compound & space group & system & theory & remark & result & expt. \\
\hline
BiAsSTe2 & - & sheet & HSE06@PBE & doubtful & ionization energy 5.44 eV & - \\
EuPdPtAs$_2$ & P4/nmm & - & WC & - & magnetic moment 1.36 μB per atom & - \\
Hf$_2$Zr$_2$C$_3$N & R-3m & - & DFT-r2SCAN & - & lattice constant a 3.287 Å; lattice constant c 32.20 Å; density 9.744 g/cm³; mean distance to the nearest neighbour 2.289 Å; shortest distance from N to its first shell of neighbours 2.338 Å; longest distance from N to its first shell of neighbours 2.338 Å & - \\
arsenopyrite FeAsS & - & ε$_{biax}$ = -1.5% in the (001) plane & DFT-HSE06 & doubtful: the k-points may have missed a band edge, or a crossing of bands & calculated band gap 1.54 eV & unstrained FeAsS (P21/c): band gap 0.78 eV \\
t-Te & - & uniaxially strained by -3% along [1-100] & DFT (LDA) & - & energy relative to the unstrained cell 3.207 meV/atom; uniaxial stress, positive in tension -1.085 GPa & - \\
zinc-blende InSb & F-43m & uniaxially strained by -1% along [001] & PBE+D3(BJ) & - & calculated band gap 0.00 eV & unstrained InSb (zincblende, F-43m): band gap 0.18 eV (298 K) \\
ZnFe$_2$Se$_4$ & Fd-3m & - & WC & not the ground state & magnetic moment 0.29 μB per atom & - \\
Au$_7$Ag & Pmmm & uniaxially strained by +1.5% along [001] & DFT-PBEsol & - & longest distance from Ag to its first shell of neighbours 2.881 Å & - \\
In$_2$GaN$_3$ & P3m1 & ε$_{biax}$ = -4.5% in the (0001) plane & DFT-PBEsol & - & volume 13.2 Å³ per atom & - \\
Mo$_6$InS$_8$ & R-3 & ε$_{biax}$ = -2.25% in the (0001) plane & PET-OMat-S (machine-learned potential) & - & volume 18.3 Å³ per atom & - \\
HfTa$_5$Ti$_4$Si$_6$ & Amm2 & - & DFT-PBEsol & doubtful: it includes the strain energy of another functional's geometry & formation energy -0.74 eV per atom & - \\
Au3In2 & P-3m1 & - & DFT-PBE & - & density of states within about 0.2 eV of the Fermi level 0.266 states/eV per atom & - \\